First-principles data

H at the Σ7 (321)[-111] symmetric tilt grain boundary in bcc Mo, one solute atom per 0.93 nm² | DFT-PBEsol (remark: only its sign in r2SCAN was checked against measurements) | Rice-Wang change in the work of separation per solute atom (negative if embrittling) (solute at its most stable site on either fracture surface) -0.55 eV
NiAl (CsCl prototype), Σ5 (210)[001] symmetric tilt grain boundary, interstitial C, solute concentration at the boundary of 1 atom/0.73 nm² | RPBE (remark: not checked against measurements) | Rice-Wang change in the work of separation per solute atom (negative if embrittling) (solute at its most stable site on either fracture surface) -0.67 eV
Ni at the Cu/TiN coincidence phase boundary with (111) planes facing each other and N-terminated TiN, area per solute 0.66 nm², supercell with 4:3 surface cells, rotation angle 30°, in-plane strains in TiN of -2.4% and -2.4% | DFT (r2SCAN) (remark: this method missed its lab check; an idealized interface, with no sites tried inside the TiN) | Rice-Wang change in the work of separation per solute atom (negative if embrittling) (solute on the Cu fracture surface) 0.10 eV | change in the work of separation per area (solute on the Cu fracture surface) 0.02 J/m²
Ti segregated at the Σ7 (321)[-111] symmetric tilt grain boundary in fcc Cu, solute concentration at the boundary of 1 atom/0.96 nm² | DFT-PBEsol (remark: only its sign in r2SCAN was checked against measurements) | Rice-Wang change in the work of separation per solute atom (negative if embrittling) (solute at its most stable site on either fracture surface) 0.24 eV
Ge at the coincidence interface of Cu(111) with Ru(0001), one solute atom per 0.72 nm², matched at 13:12 surface cells, rotated by 16.1°, Ru strained by -2.7% and -2.7% | DFT-PBEsol (remark: the same calculation in r2SCAN missed its lab check; an idealized interface, with no sites tried inside the Ru; the conductor would break within itself first) | Rice-Wang change in the work of separation per solute atom (negative if embrittling) (solute on the Ru fracture surface) -0.40 eV
Cu at the symmetric [1-210] tilt grain boundary with (10-11) boundary plane in hcp Ru, solute concentration at the boundary of 1 atom/0.66 nm² | DFT-PBEsol (remark: only its sign in r2SCAN was checked against measurements) | Rice-Wang change in the work of separation per solute atom (negative if embrittling) (solute at its most stable site on either fracture surface) -0.62 eV
Rh(111)/Si-terminated 3C-SiC(111) coincidence interface containing Al, area per solute 0.75 nm², supercell with 4:3 surface cells, rotation angle 30°, in-plane strains in SiC of 0.7% and 0.7% | DFT (r2SCAN) (remark: this method missed its lab check; an idealized interface, with no sites tried inside the SiC; the conductor would break within itself first; includes a transfer of charge that parted faces wouldn't have) | Rice-Wang change in the work of separation per solute atom (negative if embrittling) (solute on the SiC fracture surface) 0.83 eV | change in the work of separation per area (solute on the SiC fracture surface) 0.18 J/m²
nitrogen at the coincidence-lattice interface between the (110) face of Mo and the (0001) face of Ti, 1 solute per 1.05 nm², 15:14 surface unit cell match, twist angle 0.4°, Ti strain 1.4% and -0.6% | RPBE (remark: the same calculation in r2SCAN missed its lab check; an idealized interface, with no sites tried inside the Ti; the partner has distorted; the host has moments that may be an artifact) | Rice-Wang change in the work of separation per solute atom (negative if embrittling) (solute on the Ti fracture surface) -0.02 eV